Calculated properties

With MACE-MPA-0 (machine-learned potential), we obtain for TiP in P6₃/mmc a lowest zone-center optical phonon frequency (negative if imaginary) of 126.7 1/cm.
Calculations on RuCo₆Ni in Pm with MACE-MPA-0 (machine-learned potential) yield a lowest zone-center optical phonon frequency (negative if imaginary) of 88.49 1/cm.
Calculations on ZnSiN₂ in P-6m2 with DFT-LDA yield a lowest zone-center optical phonon frequency (negative if imaginary) of -219.6 1/cm.
With revPBE+D3(BJ), we obtain for Ba₂SbI in P4/mmm (+2.4% (001) biaxial strain, out-of-plane dimension fixed) a lowest zone-center optical phonon frequency (negative if imaginary) of 33.09 1/cm.